Calculated properties

Q: What does DFT (PBE) give for Sr3Ru2SnO9 (Cmmm) (-0.75% biaxial strain in the (001) plane) (remark: doubtful)?
A: The strain energy per atom is 1.778 meV per atom.

Q: What does RPBE give for cubic SrTiO3 (Pm-3m) (started as Pmmm) (remark: doubtful: it includes the strain energy of another functional's geometry)?
A: The energy difference ΔE with respect to the P4mm phase is -0.12 meV per atom.

Task: estimate the DFT (PBE) result for a 2D slab of PbTl<sub>2</sub>GeTe<sub>2</sub> (+1.2% uniaxial strain along a shortest lattice vector) (remark: doubtful).
Answer: mean density of states in a window of roughly ±0.2 eV centred on E<sub>F</sub> 0.053 states/eV per atom

Task: estimate the DFT (r2SCAN) result for Ga2NAs (P3m1) (+2.4% biaxial strain in the (0001) plane).
Answer: volume 17.3 Å^3/atom